Computed values

Q: What does HSE06 give for SrCaSe<sub>4</sub> (P4/nbm) (in the unit cell of SrCaTe<sub>4</sub>)?
A: The reflectance at 589 nm is 18.07 %, the refractive index at 589 nm is 2.478, the extinction coefficient at 589 nm is 0.000, the refractive index at 193 nm is 2.276 and the extinction coefficient at 193 nm is 1.679.

Task: estimate the PBEsol result for In<sub>3</sub>Se<sub>2</sub>S (Immm).
Answer: volume 23.7 Å³/atom

Q: What does BEEF-vdW give for LaIrGe<sub>2</sub> (Cmcm)?
A: The density of states within about 0.2 eV of the Fermi level is 0.534 states/eV per atom.

Task: estimate the PBEsol result for CScMo (P3m1).
Answer: density of states within about 0.2 eV of the Fermi level 0.670 states/eV per atom